Computed values

Formula & Space group & Case & Method & Remark & Result \\
\hline
monoclinic CaNi$_3$ZnAl & P2/m, No. 10 & uniaxially strained by -1% along [100] & HISS & - & electronic density of states near the Fermi level (within about 0.2 eV) 0.359 states/eV per atom; total energy per atom referenced to zero strain 0.517 meV per atom; stress along the uniaxial loading direction (positive for tension) -1.199 GPa \\
rhombohedral CuCNSe & R3m, No. 160 & - & DD-r²SCANH & - & theoretical band gap E$_g$ 3.66 eV \\
SrLu2Se4 & Fd-3m & - & WC & doubtful: it includes the strain energy of another functional's geometry & heat of formation -1.87 eV atom⁻¹ \\
rhombohedral NaGeCl$_3$ & R3c, No. 161 & (0001) biaxial strain, ε$_∥$ = +2.25%, ε$_⊥$ = 0 & r²SCAN+D3(BJ)-ATM & - & min. optical phonon freq. at Γ (imag. as negative) 38.84 cm⁻¹; relative permittivity ε$_r$ (electronic contribution, averaged over directions) 2.707; long-wavelength refractive index n$_∞$ averaged over polarisation directions 1.645; birefringence (n$_e$ − n$_o$) -0.035 \\
rhombohedral ZnP$_2$Te & R3m, No. 160 & - & r²SCAN+D3(BJ) & - & volume 21.5 Å3/atom \\
tetragonal Fe$_3$CoMn$_2$ & P4/mmm, No. 123 & - & rVV10 & doubtful & net magnetic moment μ 0.43 μB per atom \\
orthorhombic ordered Ga$_{0.5}$Al$_{0.5}$As$_{0.5}$Sb$_{0.5}$ & Pmm2, No. 25 & - & r²SCAN & - & modulus of rigidity (Hill average) 38.64 GPa; Hill-averaged Young's modulus 96.17 GPa; Poisson's ratio (Voigt–Reuss–Hill average) 0.244; empirical Vickers hardness estimate 5.834 GPa; longitudinal sound velocity v$_l$ (polycrystalline) 4.934 km s⁻¹ \\
trigonal Ca$_2$YS$_3$ & P$\bar{3}$m1, No. 164 & uniaxially strained by +1.5% along [0001] & mBEEF & - & volume 22.9 Å3/atom \\
tetragonal VNbC$_2$ & I4$_1$/amd, No. 141 & - & PBEsol & without LO-TO splitting & highest optical phonon frequency at Γ 642 cm⁻¹ \\
tetragonal RbAgMg$_2$Sb$_2$ & P4mm, No. 99 & - & r²SCAN & - & volume 31.6 Å3/atom \\
RbCa2O6At & R-3 & - & r²SCAN & - & volumetric mass density 4.661 g cm⁻³; mean NN distance 2.138 Å; a-axis length 6.207 Å; lattice parameter c 15.11 Å; average distance from the Ca site to its 6 nearest neighbors 2.400 Å \\
hexagonal Mg$_3$Pd$_2$Ag$_3$ & P$\bar{6}$2m, No. 189 & - & LDA (VWN) & - & electronic density of states near the Fermi level (within about 0.2 eV) 0.339 states/eV per atom \\
monoclinic VCrNbC$_3$ & C2, No. 5 & - & r²SCAN & doubtful & highest zone-center phonon frequency of the computed cell 782.1 cm⁻¹ \\
Rb2NaP & P63/mmc & +0.75% biaxial strain in the (0001) plane & r²SCAN & without LO-TO splitting & highest optical phonon frequency at Γ 178 cm⁻¹ \\
ScFeIn & I4mm & - & HSE06 & - & net magnetic moment μ 0.55 μB per atom \\
rhombohedral Al4C3 & R-3m & -4.5% uniaxial strain along [1-100] & CHGNet 0.3.0 (machine-learned potential) & - & total energy per atom referenced to zero strain 12.03 meV per atom; stress along the uniaxial loading direction (positive for tension) -7.122 GPa \\
Cd4SnSiO8 & F-43m & - & rMS-RPBEl & - & heat of formation -1.28 eV atom⁻¹ \\
AuPS2 & Pm & - & rVV10 & - & volume 22.8 Å3/atom \\
tetragonal InBN$_2$ & P$\bar{4}$m2, No. 115 & - & HSE06@PBE & - & theoretical minimum vertical band gap 1.959 eV \\
orthorhombic CsRbCaBrI$_3$ & Imm2, No. 44 & using the CsRbCaClI$_3$ cell parameters & PBEsol & without LO-TO splitting & highest optical phonon frequency at Γ 304 cm⁻¹ \\
monoclinic strontium monoaluminate (SrAl$_2$O$_4$) & C2, No. 5 & -0.75% isotropic strain within the (010) plane & PET-OMat-S (machine-learned potential) & - & total energy per atom referenced to zero strain 0.765 meV per atom; average in-plane stress (tensile positive) -1.148 GPa \\
GaAl4Sb5 & I-4m2 & - & LDA & - & average electron effective mass 0.14 m_0 \\
trigonal cesium hexachlorozirconate (Cs$_2$ZrCl$_6$) & P$\bar{3}$m1, No. 164 & uniaxially strained by +1.5% along [1$\bar{1}$00] & r²SCAN+D3(BJ)+SOC & - & total energy per atom referenced to zero strain 0.589 meV per atom; stress along the uniaxial loading direction (positive for tension) 0.403 GPa \\
TiVB4 & Immm & - & HSE06 & - & electronic density of states near the Fermi level (within about 0.2 eV) 0.234 states/eV per atom \\